Computed values

second transition state in the aqueous cleavage of the Ge-O bond of Ge(GeH3)(OH)2-OGeH3 (a cluster model of germanium's native oxide) by acid hydrolysis with H3O⁺, 3 further explicit waters, etchant at 1 mol/L, associative path; at this point: Ge-O breaks and H transfer | ωB97M-V/SMD//B3LYP-D4 | Wiberg bond index (WBI) for the Ge-O bond to the departing group 0.24 | IAO atomic charge at the Ge centre 1.32 e | charge of the departing O atom in the intrinsic atomic orbital basis -0.80 e
first transition state in the aqueous cleavage of the Ge-O bond of GeH(SiH3)2-OH (a cluster model of SiGe) by OH⁻, 3 further explicit waters, etchant at 1 mol/L, associative path; at this point: Ge-O forms and H transfer | ωB97M-V/SMD//B3LYP-D4 | Wiberg bond index (WBI) for the Ge-O bond to the departing group 0.65 | IAO atomic charge at the Ge centre 0.49 e | charge of the departing O atom in the intrinsic atomic orbital basis -0.93 e | Ge-O Wiberg bond order (forming bond) 0.12
third transition state in the aqueous cleavage of the Ge-O bond of Ge(OH)3-OSiH3 (a cluster model of SiGe's oxide) by HF, 2 further explicit waters, etchant at 1 mol/L, associative path; at this point: Ge-O breaks | ωB97M-V/SMD//B3LYP-D4 | Wiberg bond index (WBI) for the Ge-O bond to the departing group 0.11 | IAO atomic charge at the Ge centre 1.81 e | charge of the departing O atom in the intrinsic atomic orbital basis -0.90 e
second transition state in the aqueous cleavage of the Ge-O bond of Ge(GeH3)(OH)2-OGeH3 (a cluster model of germanium's native oxide) by water, 3 further explicit waters, in pure water, associative path; at this point: Ge-O breaks | ωB97M-V/SMD//B3LYP-D4 | Wiberg bond index (WBI) for the Ge-O bond to the departing group 0.10 | IAO atomic charge at the Ge centre 1.33 e | charge of the departing O atom in the intrinsic atomic orbital basis -0.85 e